crystal, symmetry, case, theory, remark, result
sinoite (disilicon dinitride oxide), -, "N vacancy (V_N), lowest-energy structure taken separately for each charge", r²SCAN, the same atoms are lower as another defect; not checked against measurements, relaxation volume in charge state 0 -3.7 Å3
c-elemental silicon, -, "Zn-vacancy complex (Zn_Si–V_Si), lowest-energy structure taken separately for each charge", DD-r2SCAN, -, "ΔV_rel (q = -1, EF = EV) -23.9 Å3; trace of the relaxation volume tensor for q = -1, EF at the CBM -21.2 Å3; minimum dE_f/dε over defect orientations for biaxial tensile strain in the (001) plane, q = -1, EF at the VBM 178 meV/%; max. slope of formation energy vs. (001) biaxial tensile strain across orientational variants of the defect, q = -1, EF = VBM 204 meV/%; strain derivative of the defect formation energy for uniaxial stress along [110] (tensile strain positive), charge state -1, EF at the VBM, minimum over defect orientations 16 meV/%; maximum strain derivative of the defect formation energy over orientations, uniaxial tension along [110], charge state -1, Fermi level at the VBM 151 meV/%"
niobium metal, No. 229, Ga substitutional (Ga_Nb), r²SCAN, -, relaxation volume in a 216-site supercell -3.4 Å3; minimum interatomic distance between the defect atom and Nb 2.87 Å; Bader net charge of the gallium atom forming the defect -0.86 e
tantalum disilicide, No. 180, off-center Cl_Ta, r²SCAN, -, "relaxation volume in a 243-site supercell 8.3 Å3; minimum interatomic distance between the defect atom and Si 2.23 Å; Cl defect-atom offset from the site center, Δr 0.98 Å; Bader net charge of the chlorine atom forming the defect -0.92 e"
dititanium nitride, No. 136, "O in an interstitial position (Oᵢ), most favorable position, O surrounded by 6 Ti and 2 N atoms", r²SCAN, "rough, from a coarse k-mesh", trace of the relaxation volume tensor 1.7 Å3
low quartz (silicon dioxide), -, "Mg replacing Si (Mg_Si), lowest-energy structure taken separately for each charge", HSEsol, not checked against measurements, "ΔV_rel (q = -2, EF = EV) 15.4 Å3; trace of the relaxation volume tensor for q = -2, EF at the CBM -18.0 Å3; strain derivative of the defect formation energy, dE_f/dε, for biaxial tension in the (001) plane, q = -2, EF at the VBM -72 meV/%; strain derivative of the defect formation energy for uniaxial stress along [100] (tensile strain positive), charge state -2, EF at the VBM, minimum over defect orientations -48 meV/%; maximum strain derivative of the defect formation energy over orientations, uniaxial tension along [100], charge state -2, Fermi level at the VBM 0 meV/%"
α-moly disilicide, No. 139, Sn replacing Mo (Sn_Mo), RPBE, not checked against measurements, "trace of the relaxation volume tensor 13.9 Å3; strain derivative of the formation energy under tensile biaxial strain in the (001) plane -360 meV/%; ∂E_form/∂ε for [100] uniaxial loading with free lateral relaxation, tensile strain positive -136 meV/%"
monoclinic HfO2, P21/c, "Al on Hf's site next to interstitial H, in its lowest form at each charge", DD-r2SCAN, not checked against measurements, "ΔV_rel (q = -2, EF = EV) 1.5 Å3; trace of the relaxation volume tensor for q = -2, EF at the CBM -1.0 Å3; strain derivative of the defect formation energy, dE_f/dε, for biaxial tension in the (001) plane, q = -2, EF at the VBM 79 meV/%; formation energy strain slope, uniaxial tension ∥ [100], q = -2, EF − E_VBM = 0 -101 meV/%"